First-principles data

InGaZnO4 in a low-density amorphous state at 5.24 g/cm³, Ga atom (with a share of the trapped electrons; neighbours O at 1.91, 1.92 and 1.92 Å; nearest metal Zn at 2.51 Å; 1.6 Å from the defect) at an O vacancy (charge 0; the missing O was bonded to 1 Ga and 3 Zn; nearest metals Ga at 1.6 Å, Zn at 1.7 Å, Zn at 2.5 Å, Zn at 2.6 Å and Zn at 3.7 Å) by HSE06 ΔSCF on r2SCAN geometries (remark: not checked against measurements; a learned potential made the glass) → Ga 2p XPS binding energy shift vs. the mean over Ga atoms in the defect-free film -0.47 eV